DFT results

Compound  Symmetry  Case  Theory  Remark  Shortest distance between two atoms [Å]
PdPTe  Cm  -  DFT-LDA  -  2.377
GaInS$_{3}$  #9  -  GGA-PBEsol  -  2.225
ordered Ge$_{0.5}$Si$_{0.5}$O$_{2}$  #5  -  GGA-PBEsol  -  1.635
B$_{2}$NAs  #12  -  GGA-PBE  -  1.443
Zn$_{2}$SO  #8  -  GGA-PBEsol  -  1.960
CuPt  #12  -  r²SCAN  -  2.574
PtIr  #12  -  GGA-PBE  -  2.687
MoW$_{2}$Si$_{6}$  #12  -  GGA-PBE  -  2.594
Pb$_{2}$Si$_{3}$C$_{5}$  #5  -  GGA-PBE  -  1.887
HfNbN2  C2/m  -  GGA-PBE  -  2.218
Al$_{4}$RuOs  #12  -  GGA-PBEsol  -  2.587
NiCoGeSi  #4  -  GGA-PBE  -  2.312
ordered Hf$_{0.5}$Ti$_{0.5}$Si$_{2}$  #12  -  GGA-PBEsol  -  2.357
monoclinic HfO2  P21/c  -  DFT-LDA  -  2.030
VGe$_{2}$Sb (11$\bar{2}$0) surface  #160  5.4 Å slab  GGA-PBEsol  doubtful  2.263
NbVO$_{4}$  #14  -  GGA-PBEsol  -  1.971